[PBE0-D3(BJ)] the gas-phase reaction Zr(OMe)3(OEt) → Zr(OMe)2(OEt) + OMe: d(Zr-O) to the leaving ligand in the reactant = 1.926 angstrom, sum of Wiberg-Mayer bond orders to the leaving ligand = 0.95, relaxed force constant of the dissociating bond = 377 N/m, Bader charge of the leaving ligand in the reactant = -0.66 e, vertical bond dissociation energy, electronic energy only = 494 kJ mol⁻¹
[PBE0-D3(BJ)] gas-phase reaction Zr(OMe)3(OSiMe3) → Zr(OMe)3 + OSiMe3: d(Zr-O) to the leaving ligand in the reactant = 1.947 angstrom, sum of Wiberg-Mayer bond orders to the leaving ligand = 0.90, relaxed force constant of the dissociating bond = 343 N/m, Bader charge of the leaving ligand in the reactant = -0.68 e, vertical bond dissociation energy, electronic energy only = 569 kJ mol⁻¹
[PBE0-D3(BJ)] gas-phase reaction ZrCl4(thf) → ZrCl4 + THF, thf: tetrahydrofuran: d(Zr-O) to the leaving ligand in the reactant = 2.312 angstrom, sum of Wiberg-Mayer bond orders to the leaving ligand = 0.29, relaxed force constant of the dissociating bond = 80 N/m, Bader charge of the leaving ligand in the reactant = 0.06 e, vertical bond dissociation energy, electronic energy only = 127 kJ mol⁻¹